compound	space group	case	method	remark	result
Sb₄SeTe₅	No. 12	-	rev-vdW-DF2	doubtful: the k-points may have missed a band edge, or a crossing of bands	calculated electronic gap between occupied and empty levels 0.180 eV
In₂Ga₂As₃P	No. 42	neutral Ga-on-In antisite, -1% biaxial strain in the (010) plane ({100} in the parent tetragonal cell), 32-atom supercell	GGA-PBEsol	-	calculated electronic gap between occupied and empty levels 0.069 eV
yttrium scandium indium nitride (Y₂Sc₂InN₅)	No. 139	C at the N position (next to 5 Sc and 1 Y), 10% C-doped	GGA-PBE	-	calculated electronic gap between occupied and empty levels 0.000 eV
Si₇Ge	No. 215	neutral Si monovacancy (next to 4 Si), 32 atoms per supercell	r²SCAN	-	calculated electronic gap between occupied and empty levels 0.000 eV
In₂AlGaSb₃As	No. 1	Si at the In position (next to 1 As and 3 Sb), on 1 of 8 sublattice sites	LDA	-	calculated electronic gap between occupied and empty levels 0.000 eV
wurtzite AlAs	-	neutral As self-interstitial, 48 atoms per supercell	PBE0	-	calculated electronic gap between occupied and empty levels 1.488 eV; total spin moment per cell 1 Bohr magnetons; largest single-site spin moment (m_max) 0.166 Bohr magnetons
Ca4In4SbAs3	R3m	-	HSE	-	calculated electronic gap between occupied and empty levels 0.155 eV
Ge2Si	P-1	neutral Si vacancy (next to 4 Ge), 24-atom cell	GFN1-xTB (tight binding)	-	calculated electronic gap between occupied and empty levels 0.000 eV
magnesium gold titanium germanide (MgAu₂TiGe₂)	No. 160	P at the Ge position (10-fold site), on 1 of 8 sublattice sites	LDA	-	calculated electronic gap between occupied and empty levels 0.000 eV
Ga₂Al₃As₃Sb₂	No. 8	neutral Sb monovacancy (next to 4 Al), 30 atoms per supercell	r²SCAN	doubtful: the moment doesn't fit the electron count, so bands are partly filled on this k-mesh	calculated electronic gap between occupied and empty levels 0.000 eV
PbMgSeTe	No. 160	neutral Te monovacancy, 28 atoms per supercell	HSE06@PBE	-	calculated electronic gap between occupied and empty levels 0.776 eV
indium aluminum nitride (In₅AlN₆)	No. 146	Se at the N position (site 3 of 4), on 1 of 12 sublattice sites	PBE+D2	-	calculated electronic gap between occupied and empty levels 0.000 eV
rhombohedral Sb₂Se₃	-	-	HSE	doubtful: the step to a band edge, which was taken from another method's bands, may not hold here	calculated electronic gap between occupied and empty levels 0.113 eV
marcasite-type FeSe2	Pnnm	I substituting for Se, 1 in 16	PBEsol+U	-	calculated electronic gap between occupied and empty levels 0.000 eV
Ge₄S₇Se	No. 160	neutral Ge monovacancy (next to 6 S), 24 atoms per supercell	GGA-PBEsol	-	calculated electronic gap between occupied and empty levels 0.000 eV
yttrium scandium nitride (YSc₂N₃)	No. 71	C at the N position (site 2 of 2), 6.67% C-doped	GGA-PBE	doubtful: the moment doesn't fit the electron count, so bands are partly filled on this k-mesh	calculated electronic gap between occupied and empty levels 0.000 eV
Ga₃AlAs₃Sb	No. 6	Cd at the Al position, on 1 of 4 sublattice sites	PW91	-	calculated electronic gap between occupied and empty levels 0.000 eV
CdCl2-type NiI2	R-3m	neutral I interstitial, 24-atom cell	rev-vdW-DF2	-	calculated electronic gap between occupied and empty levels 0.000 eV
InGa5P3As3	Pm	Sn substituting for P (site 2 of 3), 1 in 6	rev-vdW-DF2	-	calculated electronic gap between occupied and empty levels 0.000 eV
Ba₄ICl₇	No. 6	neutral H in an interstitial position, 24 atoms per supercell	HSE06@PBE	-	calculated electronic gap between occupied and empty levels 2.804 eV; total spin moment per cell 1 Bohr magnetons
tin germanide (SnGe₇)	No. 156	Al at the Sn position, on 1 of 4 sublattice sites	GFN1-xTB (tight binding)	-	calculated electronic gap between occupied and empty levels 0.000 eV
B20 CoSi	No. 198	-	HSE	-	calculated electronic gap between occupied and empty levels 0.000 eV
In2PAs	P-4m2	neutral As interstitial, 32-atom cell	GGA-PBE	-	calculated electronic gap between occupied and empty levels 0.000 eV
GaAl₅As₄Sb₂	No. 1	neutral Ga-on-Sb antisite (next to 3 Al and 1 Ga), 24 atoms per supercell	GGA-PBEsol	-	calculated electronic gap between occupied and empty levels 0.000 eV